DFT results

Hf2ZrSnS8 (space group P1), at 1.5 GPa by GW (G₀W₀@r²SCAN) -> theoretical direct gap Eg,dir 1.636 eV